Computed values

| Crystal | Symmetry | Method | Average volume per atom [Å^3/atom] |
|---|---|---|---|
| ordered ZrSi0.5Ge0.5 | C2/m, No. 12 | r²SCAN | 18.8 |